DD-r2SCANH gives cubic GaIrMgTi [F-43m] (under uniaxial strain of +1% in the [111] direction) a calculated smallest direct gap of 1.582 eV. HSE06+D3(BJ) predicts that W2S3Te [P3m1] (-1% uniaxial strain along [11-20]) has a calculated smallest direct gap of 1.444 eV. HSE06 hybrid DFT predicts that Sr2PdPtH8 [C2/m] has a calculated smallest direct gap of 3.108 eV and a hole mass (harmonic mean over directions) of 0.695 m_e. HSE06+D3(BJ) predicts that trigonal Mo2S7SeW2 [P3m1] ((0001) plane strained biaxially by +0.75%) has a calculated smallest direct gap of 1.729 eV, an energy relative to the unstrained cell of 1.930 meV/atom and a mean in-plane stress, positive in tension of 2.404 GPa. HSE06 hybrid DFT predicts that K5H3F2 [C2/m] has a calculated smallest direct gap of 5.215 eV. HSE06 hybrid DFT predicts that BaSrCdAs2 [Cmc21] has a calculated smallest direct gap of 1.237 eV. HSE06 hybrid DFT gives Pb2Sn2HgS5 [Cm] (+1.5% biaxial strain in the (010) plane, other dimensions held) a calculated smallest direct gap of 1.123 eV, an energy relative to the unstrained cell of 3.486 meV/atom and a mean in-plane stress, positive in tension of 1.365 GPa. MN15-L predicts that trigonal Cs6SSeTe2 [P3] has a calculated smallest direct gap of 1.800 eV. DFT (PBEsol) predicts that orthorhombic O4Sc2Sr [Ama2] ((010) plane strained biaxially by +1%) has a calculated smallest direct gap of 3.694 eV. DFT (PBEsol) gives monoclinic PbSe2Te2Zn3 [Cm] (using the CdZn3Se2Te2 cell parameters) a calculated smallest direct gap of 0.823 eV. In experiments on RhAs2 (P21/c), the optical gap is 1.15 eV (300 K, direct). evGW0@r2SCAN gives RhAs2 [P21/c] a calculated smallest direct gap of 1.006 eV. DFT (PBEsol) gives trigonal HgPb5Se3Te3 [P3m1] a calculated smallest direct gap of 0.592 eV.